1. NiAs-type AlAs (P63/mmc), Sn substituting for Al, 1 in 18: DFT-r2SCAN substitution energy 1.2 eV
2. G-phase Al12Mn, Sb_Mn center, on 1 of 4 sublattice sites: r²SCAN+rVV10 substitution energy 4.5 eV
3. In3GaAs4 (Pmm2), Al substituting for In (site 2 of 2), 1 in 12: DFT-r2SCAN substitution energy -0.4 eV
4. IrAgCu6 (P4/mmm), Cd substituting for Ag, 1 in 4: MS-PBEl (remark: doubtful: it includes the strain energy of another functional's geometry) substitution energy -0.1 eV
5. chalcopyrite GaCuS2 (I-42d, tetragonal), Ca_Cu center, on 1 of 10 sublattice sites: N12 (remark: doubtful: it includes the strain energy of another functional's geometry) substitution energy -0.5 eV
6. Sn2NiRuTa2 (I-42d, tetragonal), Co_Ru center, on 1 of 4 sublattice sites: DFT-HSE06 (remark: doubtful: it includes the strain energy of another functional's geometry) substitution energy 1.2 eV
7. SnCu7 (Fm-3m, cubic), Bi_Sn center, on 1 of 4 sublattice sites: r²SCAN+SOC (remark: doubtful: it includes the strain energy of another functional's geometry) substitution energy 1.6 eV
8. fluorite-type Al2Pt, Lu_Pt center, on 1 of 16 sublattice sites: DFT-r2SCAN substitution energy 3.4 eV
9. SnZnNb4C2 (P-6m2, hexagonal), Cu_Zn center, on 1 of 4 sublattice sites: r²SCAN+D3(BJ)-ATM+SOC (remark: doubtful: it includes the strain energy of another functional's geometry) substitution energy 0.7 eV
10. SC16 GaAs, vanadium on the Ga site, on 1 of 16 sublattice sites: DFT-PBEsol substitution energy 1.0 eV
11. TaAlBa2O6 (R-3m, rhombohedral), Zn_Al center (site 1 of 2), on 1 of 4 sublattice sites: PET-OMat-S (machine-learned potential) substitution energy 4.8 eV
12. Sn2Ni3 (C2/m, monoclinic), As_Sn center (6-fold site), on 1 of 12 sublattice sites: AM05 (remark: doubtful: it includes the strain energy of another functional's geometry) substitution energy 0.2 eV
13. Cu5Se2O (P21/m, monoclinic), P_Se center, on 1 of 8 sublattice sites: DFT (LDA) (remark: doubtful: it includes the strain energy of another functional's geometry) substitution energy 0.2 eV
14. CuO (P42/mmc, tetragonal), Sn_Cu center, on 1 of 16 sublattice sites: DFT-r2SCAN substitution energy -0.2 eV
15. minium (Pb3O4), Ir_Pb center (6-fold site), on 1 of 12 sublattice sites: DFT-r2SCAN substitution energy 0.5 eV
16. Pd2Ni2GeSi (P4mm), Au substituting for Ni, 1 in 8: DFT (LDA) (remark: doubtful: it includes the strain energy of another functional's geometry) substitution energy 1.9 eV
17. Al2CuIr2MnZr2 (P-4m2, tetragonal), Ag_Ir center (site 1 of 2), on 1 of 8 sublattice sites: DFT-HSE06 substitution energy 2.8 eV
18. Ag2HgSe2 (P-1), Zn substituting for Ag, 1 in 14: rev-vdW-DF2 (remark: doubtful: it includes the strain energy of another functional's geometry) substitution energy 0.0 eV
19. ScHfN2 (P4/mmm), Pb substituting for Hf, 1 in 8: DFT-r2SCAN substitution energy 7.3 eV
20. Y4AgIn (P4/mmm), Pt substituting for Ag, 1 in 4: r²SCAN+SOC substitution energy -1.9 eV
21. GaPt3La2Si4 (C222, orthorhombic), Lu_La center, on 1 of 6 sublattice sites: PET-OMAD-S (machine-learned potential) substitution energy 0.9 eV
22. Be2Hf (P6/mmm), Nb substituting for Hf, 1 in 12: DFT-PBEsol substitution energy 0.0 eV
23. Al3GaIn4N8 (P3m1, trigonal), B_Al center (site 3 of 3), on 1 of 9 sublattice sites: DFT-r2SCAN substitution energy 3.7 eV
24. ZnCdMg6S8 (P4/mmm, tetragonal), Bi_S center (next to 6 Mg), on 1 of 16 sublattice sites: vdW-DF2 (remark: doubtful: it includes the strain energy of another functional's geometry) substitution energy 4.9 eV
25. pseudobrookite-type TiAl2O5, Fe_Ti center, on 1 of 6 sublattice sites: DFT-r2SCAN substitution energy 6.1 eV
26. Zn3CdSe2Te2 (P3m1, trigonal), Hg_Cd center, on 1 of 4 sublattice sites: WC (remark: doubtful: it includes the strain energy of another functional's geometry) substitution energy 0.4 eV
27. Al5CoTa (P4/mmm, tetragonal), Ru_Co center, on 1 of 4 sublattice sites: DFT-r2SCAN substitution energy -0.6 eV
28. hexagonal La2O3, H_O center (4-fold site), on 1 of 27 sublattice sites: r²SCAN+D3(BJ)-ATM substitution energy 5.9 eV
29. ZnGaInO4 (R3m, rhombohedral), Hg_In center, on 1 of 4 sublattice sites: MACE-MPA-0 (machine-learned potential) substitution energy 4.1 eV
30. BaPd3Ge (Imma), Ga substituting for Ge, 1 in 6: DFT-PBEsol substitution energy 0.1 eV
31. Sr2CoMoO6 (I4/m), La substituting for Sr, 1 in 6: OFR2 (remark: not the ground state; doubtful: it includes the strain energy of another functional's geometry) substitution energy -1.7 eV
32. ZrPtIn5 (P4/mmm), Ag substituting for In (11-fold site), 1 in 20: rMS-RPBEl (remark: doubtful: it includes the strain energy of another functional's geometry) substitution energy -0.4 eV